TiN(111)–orthorhombic Hf0.5Zr0.5O2–TiN(111) sandwich structure with its oxygen content raised by 5.6 atoms/nm², Ti atom (bonded to 2 N at 2.07 to 2.08 Å, 3 O at 2.11 to 2.58 Å and 1 Cl at 2.35 Å; bonded to the added Cl; in the electrode's outer plane that the polarization points towards) at Cl on N's site (0.9 Å into the electrode from the electrode's outer plane that the polarization points towards) in a stack; LAK ΔSCF on r²SCAN geometries (remark: atoms' shifts narrowly missed their lab check; one small model of the interface; the oxide has a head-to-head domain wall); Ti 2p3/2 XPS peak position in binding energy (E_F = 0, calibrated to one measured peak): 454.11 eV; Ti 2p core-electron binding energy (CEBE) minus its mean inside the electrode without the defect: -0.91 eV
wurtzite Al0.86B0.14N(0001) film sandwiched between two Ir(111) electrodes under short-circuit boundary conditions, 8 cation layers thick, ordered alloy with minority cations in zigzag chains, fcc Ir strained to match the film, abrupt interfaces, single domain; PBEsol with a finer k-mesh on r²SCAN+rVV10 geometries (remark: the same calculation in HSE06 missed its lab check); conduction-band offset from the electrode Fermi level (P away from the interface): 3.04 eV; electron injection barrier at the electrode to which the polarization points: 2.44 eV; p-type Schottky barrier with polarisation pointing away from the interface: 1.33 eV; Schottky barrier for holes Φ_Bp (P toward the contact): 1.93 eV
second transition state in the aqueous cleavage of the Si-H bond of Si(GeH3)3-H (a cluster model of SiGe) by HF2⁻ with NH4⁺, 3 further explicit waters, etchant at 1 mol/L, its parts already together, associative path; at this point: Si-H breaks and H transfer; B3LYP-D4/C-PCM; d(Si–H) for the bond to the leaving group: 1.854 Å; imaginary frequency magnitude: 272 cm-1
4H-SiC [P63mc], vanadium substitutional on silicon paired with an arsenic substitutional on silicon, 4H polytype, charge 0, spin 1, on the hexagonal site of Si and the quasi-cubic site of Si, about Cs symmetry, nucleus: Si with 4 C at 1.84 to 1.90 Å, 3.09 Å from the atom with the most spin, mean of 2 alike; HSE06 (remark: the isotropic part lacks core polarization); smallest-magnitude principal value of the ²⁹Si hyperfine tensor: -13.4 MHz; intermediate-magnitude principal value of the ²⁹Si hyperfine tensor: -13.6 MHz; ²⁹Si HF tensor principal value A_ii (largest in magnitude): -16.0 MHz